Compound & Symmetry & Method & Result \\
\hline
CsEuMgSe3 & No. 63 & r²SCAN+rVV10 & Eu 5d contribution to N(E_F) in states per eV per Eu atom 0.029; Eu 4f contribution to N(E_F) in states per eV per Eu atom 1.38; Se 4p contribution to N(E_F) in states per eV per Se atom 0.33 \\
TmZn12 & No. 139 & r²SCAN & Tm 5d contribution to N(E_F) in states per eV per Tm atom 0.51; Zn 3d contribution to N(E_F) in states per eV per Zn atom 0.005 \\
BiSbTe2 & No. 156 & r²SCAN+rVV10 & Bi 6s contribution to N(E_F) in states per eV per Bi atom 0.001; Bi 6p contribution to N(E_F) in states per eV per Bi atom 0.005; Sb 5s contribution to N(E_F) in states per eV per Sb atom 0.001; Sb 5p contribution to N(E_F) in states per eV per Sb atom 0.010; Te 5s contribution to N(E_F) in states per eV per Te atom 0.001; Te 5p contribution to N(E_F) in states per eV per Te atom 0.003 \\
Ca7Au3 & No. 61 & r²SCAN & Ca 3d contribution to N(E_F) in states per eV per Ca atom 0.50; Au 5d contribution to N(E_F) in states per eV per Au atom 0.034 \\
Zr4CoAg & No. 123 & r²SCAN & Zr 4d contribution to N(E_F) in states per eV per Zr atom 0.48; Co 3d contribution to N(E_F) in states per eV per Co atom 0.27; Ag 4d contribution to N(E_F) in states per eV per Ag atom 0.029 \\
Rh2AgZn3 & P4/mmm & r²SCAN & Rh 4d contribution to N(E_F) in states per eV per Rh atom 0.36; Ag 4d contribution to N(E_F) in states per eV per Ag atom 0.025; Zn 3d contribution to N(E_F) in states per eV per Zn atom 0.010 \\
LaTa2Ru2 & No. 139 & r²SCAN & La 5d contribution to N(E_F) in states per eV per La atom 0.76; La 4f contribution to N(E_F) in states per eV per La atom 0.069; Ta 5d contribution to N(E_F) in states per eV per Ta atom 0.82; Ru 4d contribution to N(E_F) in states per eV per Ru atom 0.38 \\
Mg4ZnGa2 & No. 166 & r²SCAN & Zn 3d contribution to N(E_F) in states per eV per Zn atom 0.011; Ga 4s contribution to N(E_F) in states per eV per Ga atom 0.040; Ga 4p contribution to N(E_F) in states per eV per Ga atom 0.77 \\
Zr2Ni9Ge & No. 123 & r²SCAN & Zr 4d contribution to N(E_F) in states per eV per Zr atom 0.087; Ni 3d contribution to N(E_F) in states per eV per Ni atom 0.13; Ge 4s contribution to N(E_F) in states per eV per Ge atom 0.011; Ge 4p contribution to N(E_F) in states per eV per Ge atom 0.28 \\
MgHfPt4Si2 & Amm2 & r²SCAN & Hf 5d contribution to N(E_F) in states per eV per Hf atom 0.34; Pt 5d contribution to N(E_F) in states per eV per Pt atom 0.13; Si 3p contribution to N(E_F) in states per eV per Si atom 0.26 \\
Nb4AuSnB2 & No. 187 & r²SCAN & Nb 4d contribution to N(E_F) in states per eV per Nb atom 0.70; Au 5d contribution to N(E_F) in states per eV per Au atom 0.12; Sn 5s contribution to N(E_F) in states per eV per Sn atom 0.007; Sn 5p contribution to N(E_F) in states per eV per Sn atom 0.11; B 2p contribution to N(E_F) in states per eV per B atom 0.086 \\
AgAu6Ga2 & Amm2 & r²SCAN & Ag 4d contribution to N(E_F) in states per eV per Ag atom 0.049; Au 5d contribution to N(E_F) in states per eV per Au atom 0.085; Ga 4s contribution to N(E_F) in states per eV per Ga atom 0.12; Ga 4p contribution to N(E_F) in states per eV per Ga atom 0.36 \\